Simulation summary

crystal & case & functional & remark & shortest Cl-Ta bond length between adsorbate and surface [Å] \\
\hline
SiH$_2$Cl$_2$/cubic TaN(100) adsorption system (bare surface, distorted) & adsorbed without dissociation, 0.65/nm² & vdW-DF2 & the thin slab distorts; the surface is metastable, as it has a lower form; at best metastable, as a reacted form is lower in r2SCAN+rVV10 & 2.58 \\
BCl3 adsorbed on bare Ta(110) & coverage 0.81 per nm², intact & rev-vdW-DF2 & at best metastable, as a reacted form is lower in r2SCAN+rVV10 & 2.55 \\